Simulation summary

OFR2 run on Mg15Si (space group P-6m2), neutral Mg vacancy (site 4 of 5), 48-atom cell, Si-rich (remark: doubtful: it includes the strain energy of another functional's geometry) finished: formation energy = 0.68 eV
DFT-PBEsol run on FeCoNi4S8 (space group I-4m2), neutral S vacancy (next to 1 Co and 3 Ni), 28-atom cell, from the pure elements finished: formation energy = 2.43 eV
r2SCAN+SOC run on YSc3Cu4 (space group P4/mmm), neutral scandium-site vacancy (site 2 of 3), vs. pure elements, 32 atoms/cell finished: formation energy = 1.91 eV
DFT-PBEsol run on Sr3CaAl8 (space group Cm), neutral Sr vacancy (next to 12 Al, 3 Ca and 1 Sr), 36-atom cell, from the pure elements (remark: doubtful) finished: formation energy = 2.03 eV
PET-MAD-S 1.6 (machine-learned potential) run on TaNb5As3P3 (space group Imm2), neutral phosphorus-on-arsenic antisite (site 3 of 3), vs. pure elements, 48 atoms/cell finished: formation energy = -0.63 eV
TM run on Mg4Sn3 (space group Immm), neutral tin-site vacancy (next to 9 Mg and 3 Sn), 35-atom cell, Mg-rich growth conditions (remark: doubtful: it includes the strain energy of another functional's geometry) finished: formation energy = 0.89 eV
r2SCAN+SOC run on Pt3Cu2Al10 (space group C2/m), neutral Al-on-Pt antisite (site 1 of 2), 45-atom cell, from the pure elements (remark: doubtful: it includes the strain energy of another functional's geometry) finished: formation energy = 2.98 eV
rev-vdW-DF2 run on LiYB4H16 (space group P-42m), neutral interstitial hydrogen, vs. pure elements, 44 atoms/cell finished: formation energy = 2.43 eV
PET-OMat-S (machine-learned potential) run on Ti2Nb2CN3 (space group P4/mmm), neutral Nb-on-Ti antisite (next to 6 N), 32-atom cell, from the pure elements finished: formation energy = 1.57 eV
rVV10 run on Zr4SnSe5Te5 (space group P3m1), neutral selenium-site vacancy (site 2 of 5), vs. pure elements, 45 atoms/cell finished: formation energy = 2.98 eV
DFT (r2SCAN) run on Pt7Ag (space group Fm-3m), neutral hydrogen in an interstitial position, 32-atom cell, Pt-rich growth conditions finished: formation energy = 0.53 eV
PET-OMat-S (machine-learned potential) run on HfTi3Al2C2 (space group P3m1), neutral titanium-site vacancy (site 1 of 3), vs. pure elements, 32 atoms/cell finished: formation energy = 5.30 eV